First-principles data

When Tl2Ra3O5Cl2 (I4/mmm) is calculated with r2SCAN meta-GGA, the colour CIELAB (L*) is 45, the colour CIELAB (a*) is -4, the colour CIELAB (b*) is -1 and the colour CIELAB (C*) is 4.

When In4CuPdSr2 (#38) is calculated with r2SCAN meta-GGA, the colour CIELAB (L*) is 78, the colour CIELAB (a*) is -1, the colour CIELAB (b*) is -1 and the colour CIELAB (C*) is 1.

When Rh7Cr (#225) is calculated with r2SCAN meta-GGA, the colour CIELAB (L*) is 91, the colour CIELAB (a*) is 0.00, the colour CIELAB (b*) is 4 and the colour CIELAB (C*) is 4.

We ran r2SCAN meta-GGA on Zr2PdZn2 (C2/m) and found that its colour CIELAB (L*) is 79, its colour CIELAB (a*) is 1, its colour CIELAB (b*) is 4 and its colour CIELAB (C*) is 4.

We ran r2SCAN meta-GGA on Ir2RuLa4 (#12) and found that its colour CIELAB (L*) is 77, its colour CIELAB (a*) is 2, its colour CIELAB (b*) is -1 and its colour CIELAB (C*) is 2.

We ran r2SCAN meta-GGA on Rh2GaAl8 (C2/m) and found that its colour CIELAB (L*) is 82, its colour CIELAB (a*) is 1, its colour CIELAB (b*) is -2 and its colour CIELAB (C*) is 3.

We ran r2SCAN meta-GGA on Ga2Pd3Hf (#164) and found that its colour CIELAB (L*) is 73, its colour CIELAB (a*) is 1, its colour CIELAB (b*) is 6 and its colour CIELAB (C*) is 6.

We ran r2SCAN meta-GGA on NiCo (#12) and found that its colour CIELAB (L*) is 83, its colour CIELAB (a*) is 3, its colour CIELAB (b*) is -3 and its colour CIELAB (C*) is 5.